Computed values

HfTaC2 (P2/m) by PBE -> density 13.47 g/cm³, mean distance to the nearest neighbour 2.261 Å, lattice constant a 5.582 Å, lattice constant b 3.221 Å, lattice constant c 7.887 Å, β of the conventional cell 90.11 ° [experimental value: Ta0.5Hf0.5C (alloy, rock salt, Fm-3m): density 13.6 g/cm³ (X-ray diffraction)]
Li₂AgTl (Fm-3m, #225) by PBEsol -> computed band gap 0.00 eV
ordered W₀.₅Mo₀.₅N (Pmm2, #25) by SevenNet-l3i5 (machine-learned potential) -> energy of formation -0.23 eV per atom
ThCr2Si2-type BaNi₂As₂, uniaxial [110] strain of +2.4% by PBEsol -> mean transverse strain -0.993 %
Ba2RuTaO6 (Fm-3m) by SevenNet-l3i5 (machine-learned potential) -> lowest optical phonon at the zone centre (negative if imaginary) 109.5 cm⁻¹
ordered Ta₁.₅Nb₀.₅O₅ (Pm, #6), (001) plane strained biaxially by +2% by PBEsol -> lattice constant a 3.957 Å, lattice constant b 3.916 Å, lattice constant c 12.77 Å, density 6.679 g/cm³, mean distance to the nearest neighbour 1.892 Å, shortest distance from Ta to its first shell of neighbours 1.844 Å
Ta₂Nb₂VN₅ (C2/m, #12), pressure: 3 GPa by PBEsol -> longest distance from Ta to its first shell of neighbours 2.178 Å, change in volume -0.886 %
Mn2GaAlSn2 (P4mm), spins ferromagnetic by PBE -> lattice constant a 4.129 Å, lattice constant c 6.234 Å, density 6.935 g/cm³, mean distance to the nearest neighbour 2.654 Å
hexagonal close-packed Al by SCAN -> density of states at the Fermi level 0.407 states/eV per atom, energy relative to the fcc structure 25.12 meV/atom
KRbFBr (Pmmm, #47), pressure: 1 GPa by PBEsol -> longest distance from K to its first shell of neighbours 3.744 Å, change in volume -4.442 %
ordered In₀.₅Al₀.₅Sb (R3m, #160) by PBEsol -> energy relative to the P3m1 order with 33% unlike pairs -1.015 meV/atom
ordered Hg₀.₁₂₅Cd₀.₈₇₅S₀.₇₅Te₀.₂₅ (P3m1, #156), +2% biaxial (0001) strain at constant perpendicular cell length by MACE-MPA-0+D3(BJ) (machine-learned potential) -> energy relative to the unstrained cell 7.030 meV/atom, mean in-plane stress, positive in tension 1.954 GPa